Computed values

Formula; Case; Theory; Closest bonding distance of adsorbate N to surface Ru [angstrom]; Largest N-O bond length change upon adsorption [angstrom]
NO on O-precovered Ru(0001) (quarter monolayer, hcp hollows, 2×2 periodicity); non-dissociative adsorption, θ = 0.99 nm⁻²; r2SCAN+rVV10; 1.75; 0.009